DFT results

Q: What does r2SCAN give for rhombohedral CaO₂₄P₆Zr₄ in No. 148?
A: The per-axis rms displacement of Ca atoms from equilibrium at 298 K is 0.118 Å, the per-axis rms displacement of Zr atoms from equilibrium at 298 K is 0.069 Å, the per-axis rms displacement of P atoms from equilibrium at 298 K is 0.075 Å and the per-axis rms displacement of O atoms from equilibrium at 298 K is 0.118 Å.

Q: What does r²SCAN+rVV10 give for tetragonal Ag₂HgSiTe₄ in No. 121?
A: The per-axis rms displacement of Ag atoms from equilibrium at 298 K is 0.197 Å, the per-axis rms displacement of Hg atoms from equilibrium at 298 K is 0.190 Å, the per-axis rms displacement of Si atoms from equilibrium at 298 K is 0.114 Å and the per-axis rms displacement of Te atoms from equilibrium at 298 K is 0.143 Å.